Q: What does LDA+SOC give for PuPd2Si2 (I4/mmm)?
A: The density of electronic states g(E) within roughly 0.4 eV on either side of the Fermi level is 1.403 states/eV per atom, the largest on-site spin moment is 4.431 μB and the maximum magnitude of the site-projected orbital moment is 2.763 μB.

Q: What does DFT-LDA give for Ti6ZnSn (P4/mmm) (under uniaxial strain of -3% in the [001] direction, other dimensions fixed)?
A: The density of electronic states g(E) within roughly 0.4 eV on either side of the Fermi level is 1.321 states/eV per atom.

Q: What does HSE give for YNiCu (Pmma) (+2% (100) biaxial strain)?
A: The density of electronic states g(E) within roughly 0.2 eV on either side of the Fermi level is 0.456 states/eV per atom, the elastic strain energy is 4.479 meV atom⁻¹ and the avg. in-plane stress (+ = tension) is 2.024 GPa.

Task: estimate the WC result for FeTlAl (I4mm).
Answer: calculated Eg 0.00 eV